Computed values

BeZrGe (P63/mmc, no. 194) by linear response in PBEsol → electron-phonon coupling strength 0.09
CuSrP (P63/mmc, no. 194), element: Cu by r2SCAN → average Cu 2p3/2 screening shift 0.40 eV
IrNbGe (F-43m, no. 216) by PET-OMAD, Reuss's bound at 300 K (on a structure that the potential relaxed and DFT didn't) → Reuss-averaged bulk modulus BR at 300 K (ML potential) 181 GPa
FeCuS2 (I-42d, no. 122) by HSE06 → Eg (HSE06) 1.57 eV; vs expt.: band gap = 0.53 eV (chalcopyrite)
RuScP (P-62m, no. 189), wavelength: 633, thickness: 10 by r2SCAN+rVV10, from the optical spectrum → plasma frequency of the Drude term 4.13 eV
AcRbO2 (R-3m, no. 166), temperature: 300, carriers: holes, doping: 19 by r2SCAN → fraction of hole scattering due to polar phonons in the pure crystal at 300 K 93 %, electronic dielectric constant supplied to AMSET 3.4, εs (AMSET input) 17.1, effective polar phonon energy 49 meV, P-wave modulus (AMSET input) 105 GPa
SnPd3NaSi (Imm2, no. 44) by r2SCAN → ΔHf -0.6 eV atom⁻¹
SbSiSe3 (R-3, no. 148) by r2SCAN+rVV10 → crystallographic density Dx 4.86 g cm⁻³, E_compound − E_competing phases 24 meV/atom, energy of cohesion 3.52 eV atom⁻¹
HgCaBa2 (P4/mmm, no. 123) by r2SCAN → ΔHf -0.3 eV atom⁻¹
NaSbO2 (P21, no. 4) by HSE06 → net spin moment 0.0 μB/atom
Li2LaCd (Fm-3m) by r2SCAN → crystallographic density Dx 4.73 g cm⁻³, energy of cohesion 2.15 eV atom⁻¹, N(EF) 1.111 per eV per atom
YRhTe (P63mc) by optB86b-vdW → ΔHf -1.0 eV atom⁻¹
LiScS2O8 (P-4, no. 81) by r2SCAN, of the electrons alone, at long wavelengths → double refraction 0.011, optical index n 1.494; vs expt.: LiScS2O8 (phase not stated): refractive index = 1.54 (single crystal, at 589 nm, least principal value)
BiRb2CsF6 (Pmmm, no. 47) by HSE06 (remark: without LO-TO splitting) → ω_max(Γ) 369 cm-1
BiK (Pmma, no. 51) by r2SCAN+rVV10 → net spin moment 0.0 μB/atom
Be2Na2AsP (Pmma, no. 51) by r2SCAN → crystallographic density Dx 2.63 g cm⁻³, energy of cohesion 3.23 eV atom⁻¹
SrI2 (Pnma) by r2SCAN+rVV10 (remark: without LO-TO splitting) → ω_max(Γ) 138 cm-1
CaHg2TiCl6 (Fm-3m) by HSE06 → calculated Eg (direct) 1.24 eV
Pb6InNa (P-6m2, no. 187) by PBEsol with the coupling to phonons → Sommerfeld coefficient 19.21 mJ/(mol K²)
Zn3F7 (I-4m2, no. 119) by r2SCAN+rVV10 → atomic volume 13 Å³/atom
IrLiS2 (Fd-3m, no. 227) by r2SCAN → atomic volume 16 Å³/atom
Ba2BH4Br3 (R3m, no. 160) by r2SCAN+rVV10 → ΔHf -1.4 eV atom⁻¹
Sc5S6 (C2/m, no. 12) by r2SCAN → crystallographic density Dx 3.30 g cm⁻³, E_compound − E_competing phases -31 meV/atom, N(EF) 0.43 per eV per atom
GePBr7 (R3m, no. 160) by the Bethe-Salpeter equation (on r2SCAN's bands) → BSE binding energy of the lowest singlet exciton 0.834 eV, energy of the first bright exciton relative to the lowest singlet exciton 345 meV, total oscillator strength of the lowest bright exciton 0.12 per nm³, exciton singlet–triplet splitting 452.3 meV